| compound | symmetry | system | functional | remark | result | experiment |
|---|---|---|---|---|---|---|
| Ti₁₀Si₇ | P-31m, #162 | Al_Si defect (12-fold site), 1 in 14 | GGA-PBEsol | - | ΔE_sub 1.39 eV | - |
| NbSn2 | I4/mmm | (100) surface, 9.1 Å film | AM05 | doubtful: it includes the strain energy of another functional's geometry | E_surf 1.72 J/m^2 | - |
| FeCuS₂ | I-42d, #122 | - | r²SCAN | not the ground state; doubtful | density of states within about 0.4 eV of the Fermi energy 0.740 states/eV per atom | - |
| CrAs₂ | Cmc2₁, #36 | (1 0 0)-oriented surface, 9.1 Å film | r²SCAN | - | magnetization M 0.92 μB/atom | - |
| Co5RuGe2Si | Amm2 | - | optB88-vdW | doubtful: it includes the strain energy of another functional's geometry | mixing energy relative to Ru₆Ge₂Si and Co₆Ge₂Si in the P-62m structure 10.50 meV atom⁻¹ | - |
| ordered Ga₀.₂Al₀.₈As₀.₂Sb₀.₈ | Imm2, #44 | (1 0 0)-oriented surface, 8.6 Å film | HSEsol | doubtful: it includes the strain energy of another functional's geometry | E_surf 0.67 J/m^2 | - |
| ordered In₀.₂Ga₀.₂Al₀.₆Sb | P1, #1 | As_Sb defect (next to 2 Al and 2 In), 1 in 15 | DD-r2SCANH | - | calculated largest Eg near the Fermi energy 1.365 eV; calculated gap between the highest occupied and lowest unoccupied levels 1.365 eV | - |
| BiNdSbO₄I | I4/mmm, #139 | - | r²SCAN | doubtful: it includes the strain energy of another functional's geometry | heat of formation -2.11 eV atom⁻¹ | - |
| Sr3IrO6 | C2/m | - | LDA | - | density of states within about 0.4 eV of the Fermi energy 0.541 states/eV per atom; electron spin polarization in an energy window around EF 7.66 %; largest atomic spin magnetic moment 0.910 Bohr magnetons | - |
| BaCrSeO6 | C2 | neutral O vacancy (site 3 of 3), 27-atom cell | GGA-PBEsol | doubtful | calculated largest Eg near the Fermi energy 0.639 eV | - |
| Pb₅Mg₃S₇Se | Cm, #8 | Cl_S defect (site 7 of 7), 1 in 21 | PBEsol+D3 | - | calculated gap between the highest occupied and lowest unoccupied levels 0.000 eV | - |
| ordered Ga₀.₃₇₅Al₀.₆₂₅Sb | R3m, #160 | - | GGA-PBEsol | - | C13 27.73 GPa; C33 103.9 GPa; C44 26.40 GPa; Voigt-Reuss-Hill Poisson ratio ν_VRH 0.263; HV (empirical estimate) 4.507 GPa | - |
| ZnBaSe₂ | P4₂/m, #84 | - | r2SCAN+SOC | - | electron effective mass m* 0.33 m0 | - |
| Y2Co12P7 | P-6 | Ta substituting for Y (15-fold site), 1 in 4 | r²SCAN | - | ΔE_sub 1.79 eV | - |
| 2Ha-TaSe₂ | - | Pb_Ta defect, 12.5% Pb | optB88-vdW | doubtful: the cells may differ in a second way, such as a distortion that only some of them made, so their differences needn't come from the stated change | density of states within about 0.4 eV of the Fermi energy 0.626 states/eV per atom | - |
| ZnPS₃ | P-1, #2 | two-dimensional (2D) nanosheet, 1 layer | rVV10 | doubtful | hole eff. mass (directional harmonic avg.) 0.824 m0 | - |
| TaHfSe₃Te | P3m1, #156 | - | LDA | - | density of states within about 0.4 eV of the Fermi energy 0.373 states/eV per atom | - |
| V₄SiSb₂ | I4/mcm, #140 | (1 0 1)-oriented surface, 10.5 Å film | r²SCAN | - | average nearest-neighbor distance ⟨dNN⟩ 2.478 Å; film thickness (nucleus to nucleus) 9.498 Å; closest atom–atom distance 2.364 Å | - |
| CdLiBO₃ | P-6, #174 | Sb_Cd defect, 1 in 6 | r²SCAN | doubtful | ΔE_sub 3.04 eV | - |
| Cr₃V₅ | P4/mmm, #123 | (1 1 0)-oriented surface, 10.2 Å film | SevenNet-l3i5 (machine-learned potential) | - | E_surf 2.72 J/m^2 | - |
| Te | P212121 | (010) surface, 17.0 Å film | HSE | - | EA 4.22 eV | Te (P3121): electron affinity 4.6 eV |
| Zr3RuZn2 | P-3m1 | - | vdW-DF-cx | doubtful: it includes the strain energy of another functional's geometry | heat of formation -0.37 eV atom⁻¹ | - |
| Au₄RhY₅ | P4/mmm, #123 | neutral Y_Au defect (8-fold site), 40-atom cell | BLYP | - | density of states within about 0.4 eV of the Fermi energy 0.785 states/eV per atom | - |
| Sn₂AgGeAs₄ | I-42m, #121 | neutral V_Ag defect, 32-atom cell | r²SCAN | - | avg. 1NN radial relaxation around the defect (+ outward, − inward) -0.210 Å; largest host-atom relaxation distance 0.224 Å | - |
| In₃Te | P4/mmm, #123 | (1 1 0)-oriented surface, 11.1 Å film | r²SCAN | doubtful | density of states within about 0.2 eV of the Fermi energy 0.321 states/eV per atom | - |
| Al₂Pd | Fm-3m, #225 | (1 1 0)-oriented surface, 6.2 Å film | rMGGAC | doubtful | density of states within about 0.2 eV of the Fermi energy 0.572 states/eV per atom | - |
| ordered In₀.₂Al₀.₈P₀.₄As₀.₆ | I-4m2, #119 | - | evGW0@r2SCAN | - | calculated largest Eg near the Fermi energy 1.827 eV; calculated gap between the highest occupied and lowest unoccupied levels 1.827 eV | - |
| ordered CdS₀.₆Se₀.₄ | Immm, #71 | (1 0 0)-oriented surface, 3.9 Å film | GGA-PBEsol | - | EA 4.00 eV | - |
| BaCaNi4Ge2 | P-6m2 | (11-20) surface, 4.1 Å film | r2SCAN+rVV10 | doubtful: it includes the strain energy of another functional's geometry | E_surf 1.32 J/m^2 | - |
| inverse Heusler AlCoFe₂ | - | (1 1 0)-oriented surface, 4.0 Å film | HSE | doubtful: it includes the strain energy of another functional's geometry | E_surf 1.83 J/m^2 | - |
| MgZn2 | C2/c | (001) surface, 4.8 Å film | GGA-PBEsol | - | vacuum work function 3.94 eV | - |
| Mo₃Nb₂Ti | Cmm2, #35 | (1 0 0)-oriented surface, 9.5 Å film | PET-MAD-S 1.6 (machine-learned potential) | - | E_surf 2.83 J/m^2 | - |